{"formula": "TbPtGe2", "sg": "Immm", "xc": "r²SCAN", "N(EF) [per eV per atom]": 0.27}
{"formula": "trigonal CuRhF6", "sg": "#163", "xc": "r²SCAN", "B/G ratio": 1.78, "longitudinal sound velocity [km/s]": 4.99, "vt [km/s]": 2.82, "average sound velocity [km/s]": 3.14, "Debye characteristic temperature [K]": 418, "κph,min [W/mK]": 1.2}
{"formula": "Pd3Cu4Au", "sg": "P4/mmm", "xc": "r²SCAN", "average volume per atom [Å³/atom]": 13.5}
{"formula": "Ti5In", "sg": "P-62m", "xc": "r²SCAN", "NN Ti–Ti separation [Å]": 2.91, "minimum Ti–In interatomic distance [Å]": 2.92}
{"formula": "ZrNbNi6", "sg": "P-6m2", "xc": "r²SCAN", "unscreened Drude plasma frequency ħω_p [eV]": 2.95, "minimum principal-axis bare plasma energy ħω_p,min [eV]": 2.66, "energy of the lowest-lying plasmon [eV]": 10.43, "absorptance averaged over the solar spectrum in the opaque limit [%]": 39, "luminous transmittance T_lum for a 10 nm thin film [%]": 10, "hyperbolic window width [eV]": 0.00}
{"formula": "monoclinic NaAgAs2O6", "sg": "#15", "xc": "r²SCAN shifted to the HSE06 gap", "direct absorption edge (α = 1 μm⁻¹) [eV]": 3.58, "calculated absorption onset relative to the band gap [eV]": 0.60, "direct absorption edge (α = 10 μm⁻¹) [eV]": 5.35, "coefficient of direct absorption for 589 nm light [per μm]": 0.00, "maximum theoretical PV efficiency for a 0.5-micrometer-thick absorber (direct absorption only) [%]": 1.3}
{"formula": "triclinic NiSn2", "sg": "#2", "xc": "r²SCAN", "average Bader volume per Ni atom [Å3]": 14.1, "average Bader volume per Sn atom [Å3]": 23.5}
{"formula": "Co5Ni", "sg": "P-62m", "xc": "r²SCAN", "K0 [GPa]": 229}
{"formula": "MoFe14Ge", "sg": "Cmmm", "xc": "r²SCAN", "Mo atomic magnetic moment μ(Mo) [Bohr magnetons]": -0.59, "Ge atomic magnetic moment μ(Ge) [Bohr magnetons]": -0.08}
{"formula": "tetragonal MgNiSn4", "sg": "#140", "xc": "r²SCAN", "unscreened Drude plasma frequency ħω_p [eV]": 5.31, "minimum principal-axis bare plasma energy ħω_p,min [eV]": 4.67, "energy of the lowest-lying plasmon [eV]": 14.01, "plasmonic figure of merit −ε′/ε″ at 633 nm": 0.20, "absorptance averaged over the solar spectrum in the opaque limit [%]": 30, "luminous transmittance T_lum for a 10 nm thin film [%]": 11}
{"formula": "Ti2Ni2GeSb", "sg": "I-42d", "xc": "r²SCAN", "remark": "metallic, and in good metals electrons carry most of the heat", "B/G ratio": 1.85, "longitudinal sound velocity [km/s]": 6.01, "vt [km/s]": 3.37, "average sound velocity [km/s]": 3.75, "Debye characteristic temperature [K]": 443, "κph,min [W/mK]": 1.1}
{"formula": "orthorhombic Y2CuSn6", "sg": "#65", "xc": "r²SCAN", "number of electrons in occupied 4d states per Y atom": 2.2, "occupied Y 4d band center relative to the Fermi level [eV]": -2.27, "number of electrons in occupied 3d states per Cu atom": 9.7, "occupied Cu 3d band center relative to the Fermi level [eV]": -3.78, "number of electrons in occupied 5s states per Sn atom": 1.5, "occupied Sn 5s band center relative to the Fermi level [eV]": -7.32}
{"formula": "NaLiTa2S4", "sg": "P-3m1", "xc": "r²SCAN", "atomisation energy per atom including spin-orbit effects [eV atom⁻¹]": 5.08}
{"formula": "tetragonal Sc4AgZn3", "sg": "#123", "xc": "r²SCAN", "imaginary part of the dielectric constant due to interband transitions at 3 eV": 9.9, "imaginary part of the dielectric constant due to interband transitions at 5 eV": 7.8}
{"formula": "Ca2La3NpN6", "sg": "P-1", "xc": "r²SCAN", "saturation magnetic polarisation Js [T]": 0.12}
{"formula": "cubic ZnTa4Te4Se4", "sg": "#216", "xc": "r²SCAN+rVV10", "electron density-of-states effective mass [mₑ]": 2.9, "CB effective density of states at room temperature [per cm³]": 1.2e+20, "gap to the next-higher conduction band [eV]": 0.20, "hole effective mass [mₑ]": 0.67, "valence band DOS mass [mₑ]": 1.5, "300 K effective density of valence-band states NV [per cm³]": 4.8e+19}
{"formula": "monoclinic NaPuO(PO4)", "sg": "#15", "xc": "r²SCAN", "abs(m_spin) on Pu (SOC) [Bohr magnetons]": 3.31, "net μ_spin (SOC) [μB per formula unit]": 3.85}
{"formula": "Sr3LaBiCu2HgO10", "sg": "P1", "xc": "r²SCAN+U", "Sr 4d projected DOS at the Fermi level (states/eV per Sr atom)": 0.003, "La 5d projected DOS at the Fermi level (states/eV per La atom)": 0.004, "La 4f projected DOS at the Fermi level (states/eV per La atom)": 0.006, "Bi 6s projected DOS at the Fermi level (states/eV per Bi atom)": 0.20, "Bi 6p projected DOS at the Fermi level (states/eV per Bi atom)": 0.015, "Cu 3d projected DOS at the Fermi level (states/eV per Cu atom)": 0.14}
{"formula": "trigonal LiYPt2Ga2", "sg": "#164", "xc": "r²SCAN", "highest NQR transition frequency for Ga [MHz]": 18.5}
{"formula": "triclinic CaFeP2O7", "sg": "#2", "xc": "r²SCAN+U", "mean Fe spin magnetic moment including the spin polarization it induces [Bohr magnetons]": 4}
{"formula": "ScI2Br", "sg": "Immm", "xc": "r²SCAN+rVV10", "average volume per atom [Å³/atom]": 35.2}
{"formula": "orthorhombic Ca3Ga2Ge2", "sg": "#71", "xc": "r²SCAN", "average Bader volume per Ca atom [Å3]": 15.3, "average Bader volume per Ga atom [Å3]": 24.8, "average Bader volume per Ge atom [Å3]": 36.2}
{"formula": "monoclinic PdSiTe4", "sg": "#12", "xc": "HSE06", "calculated energy gap [eV]": 0.00}
{"formula": "hexagonal CaCu2", "sg": "#191", "xc": "r²SCAN", "CIE 1976 lightness": 80, "CIELAB red-green coordinate a*": 0.00, "CIELAB b* (+ yellow, − blue)": 4, "C*ab": 4}
{"formula": "trigonal Rb3Na2MgF9", "sg": "#164", "xc": "r²SCAN", "average volume per atom [Å³/atom]": 15.6}
{"formula": "orthorhombic Lu3Os", "sg": "#62", "xc": "r²SCAN", "remark": "metallic, and in good metals electrons carry most of the heat", "B/G ratio": 2.12, "longitudinal sound velocity [km/s]": 3.24, "vt [km/s]": 1.74, "average sound velocity [km/s]": 1.94, "Debye characteristic temperature [K]": 200, "κph,min [W/mK]": 0.45}
{"formula": "TiCuGe", "sg": "I4/mmm", "xc": "r²SCAN", "remark": "metallic, and in good metals electrons carry most of the heat", "electron thermal conductivity ke at room temperature (WF law) [W/mK]": 56, "B/G ratio": 1.77, "longitudinal sound velocity [km/s]": 6.02, "vt [km/s]": 3.42, "average sound velocity [km/s]": 3.80, "Debye characteristic temperature [K]": 465, "κph,min [W/mK]": 1.2}
{"formula": "La2AuScTe5", "sg": "Cmc21", "xc": "r²SCAN+rVV10", "number of electrons in occupied 5d states per La atom": 1.9, "number of electrons in occupied 4f states per La atom": 0.2, "DOS-weighted average of E − E_VBM over occupied La 4f states [eV]": -2.10, "number of electrons in occupied 5d states per Au atom": 9.7, "DOS-weighted average of E − E_VBM over occupied Au 5d states [eV]": -4.76, "number of electrons in occupied 3d states per Sc atom": 1.8}
{"formula": "monoclinic MgSe2", "sg": "#12", "xc": "r²SCAN+rVV10", "main component Vzz of the EFG tensor at Mg [×10²¹ V/m²]": 0.57, "asymmetry parameter of the electric field gradient at Mg": 0.41, "unsigned quadrupole coupling constant (QCC) of Mg [MHz]": 2.73, "highest NQR transition frequency for Mg [MHz]": 0.795, "main component Vzz of the EFG tensor at Se [×10²¹ V/m²]": 54.7, "asymmetry parameter of the electric field gradient at Se": 0.01}
{"formula": "orthorhombic LaNi2Al10", "sg": "#63", "xc": "r²SCAN", "main component Vzz of the EFG tensor at Ni [×10²¹ V/m²]": -1.34, "asymmetry parameter of the electric field gradient at Ni": 0.59, "unsigned quadrupole coupling constant (QCC) of Ni [MHz]": 5.25, "highest NQR transition frequency for Ni [MHz]": 2.77}
{"formula": "monoclinic Ca2LaNbO6", "sg": "#7", "xc": "r²SCAN", "hole effective mass along a direction 6° from [10−1] [mₑ]": 3.2, "m*h,b [mₑ]": 4.6, "effective mass of holes at 25° to the bc-plane normal [mₑ]": 9.6}
{"formula": "RbFeSi3O8 feldspar", "sg": "#2", "xc": "r²SCAN+U", "number of electrons in occupied 2p states per O atom": 5.2, "DOS-weighted average of E − E_VBM over occupied O 2p states [eV]": -2.72}